DFT results

| Compound | Space group | System | Theory | Result |
|---|---|---|---|---|
| In5AlPSb5 | P1, #1 | P_Sb^{0} defect (site 2 of 5), 36-atom supercell | PBEsol+D3(BJ) | calculated E_gap (HOMO-LUMO) 0.018 eV |
| In3Ga2AsSb4 | C2, #5 | Cd_Ga defect (site 2 of 2), 1 in every 6 substituted | HSE | calculated E_gap (HOMO-LUMO) 0.000 eV |
| hafnium tin platinum sulfide (HfSnPtS6) | P3m1, #156 | Hf_Sn^{0} defect, 36-atom supercell | rVV10 | calculated E_gap (HOMO-LUMO) 0.106 eV |
| ordered Sr0.75Ca0.25O | Pm-3m, #221 | As_O defect (next to 2 Ca and 4 Sr), 1 in every 16 substituted | r2SCAN50 | calculated E_gap (HOMO-LUMO) 3.834 eV; total spin moment per cell 1 μ_B; max. atomic spin moment ms 0.590 μ_B |
| PbSe2 (lead diselenide) | I4/mcm, #140 | - | GGA-PBEsol | calculated E_gap (HOMO-LUMO) 0.000 eV |
| indium gallium sulfide (InGa5S6) | P3m1, #156 | Sn_In defect, 1 in every 4 substituted | HSE06+D3(BJ) | calculated E_gap (HOMO-LUMO) 0.000 eV |
| Mo4Cr2S4AsSe7 | Pm, #6 | near pair | HSE12s | calculated E_gap (HOMO-LUMO) 0.000 eV; max. atomic spin moment ms 2.894 μ_B |
| hexagonal gallium telluride | P6_3/mmc, #194 | Be_Ga defect, 1 in every 16 substituted | OFR2 | calculated E_gap (HOMO-LUMO) 0.000 eV |